DFT results

Compound & Symmetry & Case & Functional & Result \\
\hline
WMoP2As2 & Cm & +2.25% biaxial strain in the (010) plane & BLYP & D(E) averaged from about 0.2 eV below to about 0.2 eV above E_F 0.175 states/eV per atom \\
Pb3Se4 & C2/m, no. 12 & - & r2SCAN & D(E) averaged from about 0.2 eV below to about 0.2 eV above E_F 0.514 states/eV per atom \\
Cs3K3Bi2 & P3m1 & - & PBEsol & D(E) averaged from about 0.2 eV below to about 0.2 eV above E_F 0.597 states/eV per atom \\
Pd2W3 & I4/mmm, no. 139 & - & HSE06 & D(E) averaged from about 0.2 eV below to about 0.2 eV above E_F 0.569 states/eV per atom \\
InSc2CSn & P4/mmm, no. 123 & - & PBEsol & D(E) averaged from about 0.2 eV below to about 0.2 eV above E_F 0.409 states/eV per atom \\
In4Ni2Co & R-3m, no. 166 & - & r2SCAN & D(E) averaged from about 0.2 eV below to about 0.2 eV above E_F 0.584 states/eV per atom; spin polarisation of the electronic states near the Fermi level -17.21 %; maximum atom-resolved spin moment 1.895 μ_B \\
V2U & Fd-3m, no. 227 & uniaxial strain ε = +4.5% along [001] & HSE06 & D(E) averaged from about 0.2 eV below to about 0.2 eV above E_F 1.380 states/eV per atom; energy difference ΔE with respect to the unstrained lattice 18.21 meV per atom; axial stress under uniaxial loading (tensile positive) 7.794 GPa \\
FePd2Ni & P2/m & - & revTPSS & D(E) averaged from about 0.2 eV below to about 0.2 eV above E_F 0.914 states/eV per atom; mean Fermi velocity ⟨v_F⟩ 3.204 10⁵ m/s; spin polarisation of the electronic states near the Fermi level -68.25 %; maximum atom-resolved spin moment 3.082 μ_B \\